DFT results

trigonal Na2VF6 (space group #162) by BLYP -> density of states within about 0.2 eV of the Fermi level 0.698 states/eV per atom, spin polarisation near the Fermi level 100 %, largest spin moment on one atom 0.793 μB
tetragonal La2CoO4 (space group #139), at the lattice parameters of Nd2CoO4 by GGA-PBE -> density of states within about 0.2 eV of the Fermi level 0.340 states/eV per atom, spin polarisation near the Fermi level -68.18 %, largest spin moment on one atom 1.391 μB; vs experimental value: unstrained La2CoO4 (Cmce): ordered moment = 2.9 μB (for Co)
RuNi3GeSi3 (space group Pm) by GGA-PBE -> density of states within about 0.2 eV of the Fermi level 0.230 states/eV per atom
monoclinic NiInSn (space group #8) by LDA (remark: doubtful) -> density of states within about 0.2 eV of the Fermi level 0.393 states/eV per atom
tetragonal NbVZn6 (space group #123), (001) in-plane biaxial strain of +3% by LDA -> density of states within about 0.2 eV of the Fermi level 0.467 states/eV per atom
tetragonal Pb2TiRuO6 (space group #123) by LDA (VWN) -> density of states within about 0.2 eV of the Fermi level 0.409 states/eV per atom, largest spin moment on one atom 0.000 μB
breithauptite (NiSb) (space group P63/mmc), -2% biaxial strain in the (0001) plane by r²SCAN -> density of states within about 0.2 eV of the Fermi level 0.399 states/eV per atom, mean Fermi velocity 7.156 10⁵ m/s, energy relative to the unstrained cell 10.29 meV/atom, mean in-plane stress, positive in tension -4.966 GPa
monoclinic FeNiBP (space group #6), at 6 GPa by GGA-PBE -> density of states within about 0.2 eV of the Fermi level 0.642 states/eV per atom
trigonal In3AsSb2 (space group #156), (0001) in-plane biaxial strain of +1% by GGA-PBEsol -> density of states within about 0.2 eV of the Fermi level 0.045 states/eV per atom, energy relative to the unstrained cell 1.853 meV/atom, mean in-plane stress, positive in tension 0.901 GPa
cubic ZrCo2 (space group #227) by LDA -> density of states within about 0.2 eV of the Fermi level 1.167 states/eV per atom
W5Mo (space group Cmmm) by GGA-PBE -> density of states within about 0.2 eV of the Fermi level 0.501 states/eV per atom
cubic LiPd (space group #221), at the lattice parameters of MgPd by r²SCAN -> density of states within about 0.2 eV of the Fermi level 0.268 states/eV per atom, mean Fermi velocity 8.968 10⁵ m/s